In the lab, Co2MnGa (Fm-3m) shows a saturation moment per atom of 1.02 μB. When Heusler Co$_2$MnGa is calculated with LDA, the net moment is 1.02 μB per atom.

When orthorhombic PrNi$_2$In (Pmma) is calculated with HISS, the net moment is 0.53 μB per atom.